DFT results

When the (100) surface of Zn2Ag3Mg3 in Immm (5.0 Å thick layer) is calculated with DFT (PBEsol), the density of states N(E) averaged over approximately EF ± 0.2 eV is 0.453 states/eV per atom.